Computed values

Formula  Space group  Case  Method  Result
Sn5Si7  Cm, no. 8  P = 3 GPa  GGA-PBEsol  a 11.43 angstrom; lattice parameter b 4.027 angstrom; unit-cell edge length c 13.50 angstrom; density 4.245 g/cm3; average nearest-neighbour interatomic distance 2.422 angstrom; shortest Si–neighbor distance in the first coordination shell 2.311 angstrom
Mg2Zn2S3Te  P3m1, no. 156  P = 6 GPa  HSE06  a 3.916 angstrom; unit-cell edge length c 13.01 angstrom; density 3.873 g/cm3; average nearest-neighbour interatomic distance 2.374 angstrom; shortest S–neighbor distance in the first coordination shell 2.296 angstrom; longest S–X distance (X = first-shell neighbor) 2.390 angstrom
InAlSb2  P-4m2  -  r²SCAN  a 4.498 angstrom; unit-cell edge length c 12.73 angstrom; density 4.968 g/cm3; average nearest-neighbour interatomic distance 2.738 angstrom
zinc tantalate  Imm2, no. 44  -  HSE06  a 5.616 angstrom; lattice parameter b 7.486 angstrom; unit-cell edge length c 5.162 angstrom; density 8.008 g/cm3; average nearest-neighbour interatomic distance 1.937 angstrom
AuSnSb  F-43m  -  r²SCAN  a 6.790 angstrom; density 9.281 g/cm3; average nearest-neighbour interatomic distance 2.940 angstrom; Au–neighbour distance averaged over the 8 closest atoms 2.940 angstrom
HfCoGe2  P4/nmm, no. 129  +3% (110) biaxial strain  r²SCAN  a 3.803 angstrom; unit-cell edge length c 9.037 angstrom; density 9.732 g/cm3; average nearest-neighbour interatomic distance 2.530 angstrom; shortest Ge–neighbor distance in the first coordination shell 2.354 angstrom; longest Ge–X distance (X = first-shell neighbor) 2.925 angstrom
ZrTaIr2  Pm  -  r²SCAN  a 3.090 angstrom; lattice parameter b 4.377 angstrom; unit-cell edge length c 5.331 angstrom; density 15.78 g/cm3; average nearest-neighbour interatomic distance 2.685 angstrom; β (conventional cell) 106.6 degrees
Ga2Al2N3As  P3m1, no. 156  P = 10 GPa  r²SCAN  a 3.233 angstrom; unit-cell edge length c 10.99 angstrom; density 5.183 g/cm3; average nearest-neighbour interatomic distance 1.960 angstrom; shortest Al–neighbor distance in the first coordination shell 1.878 angstrom; longest Al–X distance (X = first-shell neighbor) 1.928 angstrom